With PW91, we obtain for Pt2Ge (P63/mmc) (remark: doubtful: the k-mesh, or the interpolation on it, may be too coarse) a density of states within about 0.2 eV of the Fermi energy of 0.524 states/eV per atom. Calculations on NbO4Zr (P4/mmm) (under +3.38% shear between [110] and [001]) with DFT (r2SCAN) yield a density of states within about 0.2 eV of the Fermi energy of 0.739 states/eV per atom. Calculations on GeNi4Si3 (Pm) with DFT (r2SCAN) yield a density of states within about 0.2 eV of the Fermi energy of 0.280 states/eV per atom. With DFT (PBE), we obtain for O4TaTi (Cmmm) a density of states within about 0.2 eV of the Fermi energy of 0.524 states/eV per atom, an electron spin polarization in an energy window around E_F of 58.09 % and a highest spin magnetic moment among all atomic sites of 0.504 μ_B. With DFT (PBEsol), we obtain for Si3Zr (I4/mmm) a density of states within about 0.2 eV of the Fermi energy of 0.496 states/eV per atom. Calculations on Nb3Mo3Al2 (R32) (-1% biaxial strain in the (0001) plane) with DFT (PBEsol) yield a density of states within about 0.2 eV of the Fermi energy of 0.947 states/eV per atom, a strain-induced change in total energy of 3.505 meV atom⁻¹ and a half-trace of the in-plane stress tensor (compression negative) of -3.268 GPa. With DFT (PBE), we obtain for hexagonal NiS (lattice fixed to that of NiAs) a density of states within about 0.2 eV of the Fermi energy of 0.833 states/eV per atom, an average band velocity magnitude at E_F of 3.195 10⁵ m/s, a highest spin magnetic moment among all atomic sites of 0.000 μ_B, an isotropically averaged Drude plasma energy of 4.781 eV, a basal-plane Drude plasma energy ħω_p of 4.199 eV and an intraband plasma frequency ω_p (E ∥ c) of 5.771 eV. Experimentally, unstrained NiS (B8, P63/mmc) has an ordered moment of 1.5 μB (for Ni, 0 K). With DFT (PBEsol), we obtain for CuAu-I-type MnPt (+1% biaxial strain parallel to (110), zero out-of-plane strain) (remark: not the ground state) a density of states within about 0.2 eV of the Fermi energy of 0.568 states/eV per atom, an average band velocity magnitude at E_F of 5.081 10⁵ m/s, an electron spin polarization in an energy window around E_F of -9.38 %, a highest spin magnetic moment among all atomic sites of 3.664 μ_B, a strain-induced change in total energy of 3.298 meV atom⁻¹ and a half-trace of the in-plane stress tensor (compression negative) of 3.965 GPa. Experiment gives unstrained MnPt (P4/mmm) an ordered moment of 4.3 μB (for Mn, neutron diffraction).